amorphous Al2O3 with a surface OH density of 7.2 nm⁻², surface Al atom (bonded to 6 O; 2.0 Å below the adsorbate-free surface's top heavy atom) beside reacted HCl (split into Cl (on Al) and H (on O)), surface coverage 0.90 nm⁻² | r2SCAN ΔSCF on r2SCAN+rVV10 geometries (remark: its lab check passed, but had no case like this; one small patch, and a learned potential made the glass; the surface is metastable, as it has a lower form; other products may be lower) | Al 2p3/2 CLS relative to the substrate component: 0.83 eV | initial-state contribution to the Al 2p3/2 core-level shift relative to the substrate peak: 0.60 eV | screening component of the substrate-referenced aluminum 2p3/2 binding-energy shift: 0.23 eV
F-covered AlN(0001) (3 F per 4 topmost Al), surface Al atom (bonded to F and 3 N; 1.8 Å below the surface's top heavy atom; one of 6 alike) | PBEsol ΔSCF on r2SCAN+rVV10 geometries (remark: its lab check passed, but had no case like this; the slab has an unscreened polarization field; the slab's own field lowers the top's lines by roughly 0.55 eV against the substrate's) | Al 2p3/2 CLS relative to the substrate component: 0.60 eV
bare NiAl(110), surface Al atom (bonded to 6 Ni and 2 Al, and to F of the adsorbate; 0.2 Å above the adsorbate-free surface's top heavy atom; one of 2 alike) beside intact adsorbed TaF5, coverage 1.08 per nm² | RPBE ΔSCF on r2SCAN+rVV10 geometries (remark: its lab check passed, but had no case like this) | Al 2p3/2 CLS relative to the substrate component: 0.51 eV
RuAl(110) (clean surface), surface Al atom (bonded to 6 Ru and 4 Al, and to Al of the adsorbate; 0.1 Å below the adsorbate-free surface's top heavy atom) beside intact adsorbed AlMe2Cl, surface coverage 1.00 nm⁻² | PBEsol ΔSCF on r2SCAN+rVV10 geometries (remark: its lab check passed, but had no case like this; at best metastable, as a reacted form is lower) | Al 2p3/2 CLS relative to the substrate component: 0.16 eV